DFT results

Task: estimate the r²SCAN result for cubic BaPbW2O6 (space group Fm-3m) (remark: doubtful: the cell and its end members may not have kept one structure).
Answer: energy of mixing from BaWO3 and PbWO3 in the Pm-3m structure 1.112 meV/atom